interstitial hydrogen just below the molybdenum (110) surface, 1.8 × 10¹⁴ H atoms/cm², most stable position in the 2.15–4.3 Å depth range
functional: rev-vdW-DF2
incorporation energy of H with μ_H = ½ E(H₂) (gas-phase molecule, negative if exothermic): 0.62 eV

subsurface interstitial Cl under the Co/Si-terminated CoSi(100) surface, 1.3 Cl atoms/nm², most stable site 2.15 to 4.3 Å deep
functional: r²SCAN+rVV10 on rescaled rev-vdW-DF2 geometries
remark: the same calculation in rev-vdW-DF2 missed its lab check on pure metals; the slab may have a lower magnetic state; the clean slab may be magnetic; metastable, as a structure with a displaced host atom lies over 1 eV lower
energy of absorption per Cl atom from HCl gas, releasing ½ H₂ gas (negative for exothermic uptake): 9.22 eV